Computed values

r²SCAN run on Sc₆Ge₂PS₃ (P1̄, triclinic), substitutional Se on the S site (SeS) (site 1 of 2), substituted fraction x = 1/9 finished: lattice parameter along the a axis = 3.777 Å, b-axis lattice constant = 7.602 Å, lattice constant c = 8.489 Å, mean dopant-site bond length (CN = 6) = 2.751 Å, change in average atomic volume = 0.768 %
GGA-PBEsol run on chromium aluminium carbide (Cr₂AlC) (R3m, rhombohedral) finished: lattice parameter along the a axis = 2.810 Å, lattice constant c = 18.95 Å, density = 5.495 g cm⁻³, average nearest-neighbor distance ⟨dNN⟩ = 2.114 Å, minimum distance between any two atoms = 1.939 Å [experimental value: Cr2AlC (211 MAX phase, P63/mmc): density 5.24 g/cm³]
HSE run on ScGaO3 (C2/c), H substituting for O (next to 1 Ga and 2 Sc), 1 in 24 finished: lattice parameter along the a axis = 9.738 Å, b-axis lattice constant = 9.073 Å, lattice constant c = 5.408 Å, mean dopant-site bond length (CN = 3) = 1.995 Å, change in average atomic volume = 0.110 %
r²SCAN run on RbCuFCl₂ (I4/mcm, tetragonal), substitutional Br on the F site (BrF), substituted fraction x = 1/6 finished: lattice parameter along the a axis = 7.418 Å, lattice constant c = 8.165 Å, mean dopant-site bond length (CN = 2) = 2.408 Å, change in average atomic volume = 4.166 %
r²SCAN run on Ca₂AgO₆At (R3, rhombohedral) finished: lattice parameter along the a axis = 5.783 Å, lattice constant c = 14.85 Å
r²SCAN run on CoAlSi (P2₁/m, monoclinic) finished: lattice parameter along the a axis = 4.542 Å, b-axis lattice constant = 3.863 Å, lattice constant c = 4.834 Å
r²SCAN run on Cu₂HgSnSSe₃ (Cm, monoclinic), substitutional Cl on the Se site (ClSe) (site 1 of 2), substituted fraction x = 1/12 finished: lattice parameter along the a axis = 8.226 Å, b-axis lattice constant = 8.192 Å, lattice constant c = 6.962 Å, mean dopant-site bond length (CN = 4) = 2.721 Å, change in average atomic volume = 0.816 %
HSE run on Mg₂SiGeO₆ (C2/m, monoclinic) finished: lattice parameter along the a axis = 9.209 Å, b-axis lattice constant = 2.743 Å, lattice constant c = 6.787 Å, density = 4.755 g cm⁻³, average nearest-neighbor distance ⟨dNN⟩ = 1.866 Å, cell angle beta (conventional cell) = 91.50 degrees